Calculated properties

compound & symmetry & theory & result \\
\hline
Sc$_{12}$Co$_5$In & Immm, no. 71 & r2SCAN + SOC & magnetic anisotropy constant 0.011 MJ/m³; magnetic anisotropy energy 0.0080 meV per magnetic atom \\
Fe$_5$Ge$_2$ & C2/m, no. 12 & r2SCAN + SOC & magnetic anisotropy constant 0.022 MJ/m³; magnetic anisotropy energy 0.0024 meV per magnetic atom \\
CoRu4Ir & Amm2 & r2SCAN + SOC & magnetic anisotropy constant 0.17 MJ/m³; magnetic anisotropy energy 0.084 meV per magnetic atom \\
Zr$_6$MnCu & I4/mmm, no. 139 & r2SCAN + SOC & magnetic anisotropy constant 0.17 MJ/m³; magnetic anisotropy energy 0.17 meV per magnetic atom \\
Mo$_5$Cr & Cmmm, no. 65 & r2SCAN + SOC & magnetic anisotropy constant 0.075 MJ/m³; magnetic anisotropy energy 0.043 meV per magnetic atom \\
CrNi2Ru & Pmmn & r2SCAN + SOC & magnetic anisotropy constant 0.20 MJ/m³; magnetic anisotropy energy 0.059 meV per magnetic atom \\
RbSnVCl$_6$ & P312, no. 149 & r2SCAN + SOC & magnetic anisotropy constant -0.11 MJ/m³; magnetic anisotropy energy -0.19 meV per magnetic atom \\
Fe$_7$Co & Immm, no. 71 & r2SCAN + SOC & magnetic anisotropy constant 0.037 MJ/m³; magnetic anisotropy energy 0.0027 meV per magnetic atom \\
FeRh4Ga3 & P4/mmm & r2SCAN + SOC & magnetic anisotropy constant -0.25 MJ/m³; magnetic anisotropy energy -0.17 meV per magnetic atom \\
Mn2Co4Zn2C & I4/mmm & r2SCAN + SOC & magnetic anisotropy constant -0.47 MJ/m³; magnetic anisotropy energy -0.049 meV per magnetic atom \\
Fe$_2$NiPt$_3$ & P4/mmm, no. 123 & r2SCAN + SOC & magnetic anisotropy constant 5.35 MJ/m³; magnetic anisotropy energy 0.91 meV per magnetic atom; magnetic anisotropy field 11 T; magnetic hardness parameter 2.13; bound on the energy product 294 kJ/m³ \\
EuAl2As2O7 & R32 & r2SCAN + SOC & magnetic anisotropy constant 0.12 MJ/m³; magnetic anisotropy energy 0.14 meV per magnetic atom \\